First-principles data

- NaBeAs [P63/mmc], (11-20) surface, 5.7 Å film: HSEsol theoretical band gap 1.93 eV